Computed values

HSE06 on r²SCAN geometries predicts that Zn2SnO4 (P4122) with Cl on 3.12% of the O sites (1.5×10²¹ cm⁻³) (periodic array of neutral dopants, site beside 3 Zn and 1 Sn, at the undoped r2SCAN lattice, site symmetry 1, no spin-orbit coupling) (remark: this method missed its lab check) has a calculated change in the band gap (undoped host with as many electrons in jellium) of -0.165 eV, a rise of the absorption edge (undoped host with as many electrons in jellium) of 1.274 eV, an optical effective mass (undoped host with as many electrons in jellium) of 0.440 m_e and a unscreened plasma energy (undoped host with as many electrons in jellium) of 2.20 eV.
LAK on r²SCAN geometries gives α-Ga2O3 (R-3c) with 1.04 at.% of the O sublattice occupied by H (6.5×10^20 cm^-3) (periodic array of neutral dopants, at the undoped r2SCAN lattice, no spin-orbit coupling) (remark: the same calculation in HSE06 missed its lab check) a calculated change in the band gap (undoped host with as many electrons in jellium) of -0.006 eV, an optical effective mass (undoped host with as many electrons in jellium) of 0.376 m_e and a unscreened plasma energy (undoped host with as many electrons in jellium) of 1.54 eV.
TASK on r²SCAN geometries predicts that β-Ga2O3:I (C2/m) with [I] = 3.2×10²¹ cm⁻³ (5.56% of the O sites) (periodic array of neutral dopants, site beside 3 Ga (1 of them tetrahedral), at the undoped r2SCAN lattice, no spin-orbit coupling) (remark: the same calculation in HSE06 missed its lab check) has a calculated change in the band gap (undoped host with as many electrons in jellium) of -0.112 eV, a rise of the absorption edge (undoped host with as many electrons in jellium) of 1.733 eV, an optical effective mass (undoped host with as many electrons in jellium) of 0.593 m_e and a unscreened plasma energy (undoped host with as many electrons in jellium) of 2.72 eV.
r2SCAN meta-GGA predicts that BAs:Mg (F-43m, [Mg] = 2.3×10²¹ cm⁻³, 6.25% of the B sublattice) (periodic array of neutral dopants, at the undoped r2SCAN lattice, no spin-orbit coupling) (remark: the same calculation in HSE06 missed its lab check) has a calculated change in the band gap (undoped host with as many holes in jellium) of 0.038 eV, an optical effective mass (undoped host with as many holes in jellium) of 0.381 m_e and a unscreened plasma energy (undoped host with as many holes in jellium) of 2.87 eV.
TASK on r²SCAN geometries gives cubic BN (F-43m) with S at 1.56% of the N positions and a dopant density of 1.3 × 10²¹ /cm³ (periodic array of neutral dopants, at the undoped r2SCAN lattice, no spin-orbit coupling) (remark: the same calculation in HSE06 missed its lab check) a calculated change in the band gap (undoped host with as many electrons in jellium) of -0.031 eV, an optical effective mass (undoped host with as many electrons in jellium) of 0.396 m_e and a unscreened plasma energy (undoped host with as many electrons in jellium) of 2.15 eV.
HSE06 on r²SCAN geometries gives the P63mc phase of ZnO incorporating 2.6×10²¹ As atoms per cm³ in place of 6.25% of its Zn atoms (periodic array of neutral dopants, at the undoped r2SCAN lattice, site symmetry m, no spin-orbit coupling) (remark: this method missed its lab check) a calculated change in the band gap (undoped host with as many electrons in jellium) of -0.273 eV, a rise of the absorption edge (undoped host with as many electrons in jellium) of 1.819 eV, an optical effective mass (undoped host with as many electrons in jellium) of 0.531 m_e and a unscreened plasma energy (undoped host with as many electrons in jellium) of 2.62 eV.
TASK on r²SCAN geometries predicts that As-site-doped AlAs (F-43m) with 3.4×10²⁰ Se atoms per cm³ (1.56% of that sublattice) (periodic array of neutral dopants, at the undoped r2SCAN lattice, no spin-orbit coupling) (remark: the same calculation in HSE06 missed its lab check) has a calculated change in the band gap (undoped host with as many electrons in jellium) of -0.028 eV, an optical effective mass (undoped host with as many electrons in jellium) of 0.358 m_e and a unscreened plasma energy (undoped host with as many electrons in jellium) of 1.15 eV.
LAK on r²SCAN geometries predicts that InGaZnO4:F (R3m) at a doping concentration of 4.9×10²⁰ cm⁻³ (1% of O replaced) (crystal with Ga and Zn in separate layers, periodic array of neutral dopants, site beside 1 Ga and 3 Zn, at the undoped r2SCAN lattice, site symmetry 3m, no spin-orbit coupling) (remark: the same calculation in HSE06 missed its lab check; another form is close in energy, and other methods may prefer it) has a calculated change in the band gap (undoped host with as many electrons in jellium) of 0.006 eV, a rise of the absorption edge (undoped host with as many electrons in jellium) of 0.773 eV, an optical effective mass (undoped host with as many electrons in jellium) of 0.359 m_e and a unscreened plasma energy (undoped host with as many electrons in jellium) of 1.37 eV.
r2SCAN meta-GGA predicts that Al_Zn-doped MgZnO2 (Pmc2_1, 3.12% of Zn sites, 6.6×10^20 cm^-3) (ordered alloy, periodic array of neutral dopants, at the undoped r2SCAN lattice, no spin-orbit coupling) (remark: the same calculation in HSE06 missed its lab check) has a calculated change in the band gap (undoped host with as many electrons in jellium) of -0.014 eV, a rise of the absorption edge (undoped host with as many electrons in jellium) of 0.747 eV, an optical effective mass (undoped host with as many electrons in jellium) of 0.438 m_e and a unscreened plasma energy (undoped host with as many electrons in jellium) of 1.44 eV.
LAK on r²SCAN geometries gives InGaZnO4 (space group R3m) doped with 1.4×10²¹ cm⁻³ Lu on 11.1% of the Zn sites (crystal with Ga and Zn in separate layers, periodic array of neutral dopants, at the undoped r2SCAN lattice, no spin-orbit coupling) (remark: the same calculation in HSE06 missed its lab check) a calculated change in the band gap (undoped host with as many electrons in jellium) of 0.017 eV, a rise of the absorption edge (undoped host with as many electrons in jellium) of 1.343 eV, an optical effective mass (undoped host with as many electrons in jellium) of 0.465 m_e and a unscreened plasma energy (undoped host with as many electrons in jellium) of 2.01 eV.
r2SCAN meta-GGA gives Fd-3m diamond containing 5.5×10²¹ cm⁻³ of substitutional Sb (3.12% of all C sites) (periodic array of neutral dopants, at the undoped r2SCAN lattice, no spin-orbit coupling) (remark: the same calculation in HSE06 missed its lab check) a calculated change in the band gap (undoped host with as many electrons in jellium) of -0.029 eV, an optical effective mass (undoped host with as many electrons in jellium) of 0.467 m_e and a unscreened plasma energy (undoped host with as many electrons in jellium) of 4.05 eV.
HSE06 on r²SCAN geometries predicts that GaP (F-43m) with Ge on 3.12% of the P sites (7.7×10²⁰ cm⁻³) (periodic array of neutral dopants, at the undoped r2SCAN lattice, no spin-orbit coupling) (remark: this method missed its lab check) has a calculated change in the band gap (undoped host with as many holes in jellium) of 0.001 eV, an optical effective mass (undoped host with as many holes in jellium) of 0.449 m_e and a unscreened plasma energy (undoped host with as many holes in jellium) of 1.54 eV.